[MACE-MPA-0 (machine-learned potential)] Ba2Sr2Bi2O (space group I4/mmm) (remark: doubtful: the cell and its end members may not have kept one structure): energy of mixing from Ba4Bi2O and Sr4Bi2O in the I4/mmm structure = 85.51 meV/atom